According to r2SCAN, VF₄ (P2₁/c) has a largest site-resolved magnetic moment of 0.74 Bohr magnetons, a spontaneous magnetization of 0.00 T and an energy gain of the FM state over the most stable alternative spin configuration of -10 meV per magnetic atom. Measurements on Cu2OCl2 (Fddd) find an ordered moment of 0.66 μB (single crystal, for Cu, single-crystal neutron diffraction). According to r2SCAN+U, Cu₂OCl₂ (Fddd) has a largest site-resolved magnetic moment of 0.62 Bohr magnetons, a spontaneous magnetization of 0.00 T and an energy gain of the FM state over the most stable alternative spin configuration of -13 meV per magnetic atom. According to r2SCAN, CuGe2O5 (I4/mcm) has a largest site-resolved magnetic moment of 0.69 Bohr magnetons, a spontaneous magnetization of 0.00 T and an energy gain of the FM state over the most stable alternative spin configuration of -1 meV per magnetic atom. According to r2SCAN+U, Y₂Ni₂O₅ (P2₁) has a largest site-resolved magnetic moment of 1.57 Bohr magnetons, a spontaneous magnetization of 0.00 T and an energy gain of the FM state over the most stable alternative spin configuration of -62 meV per magnetic atom.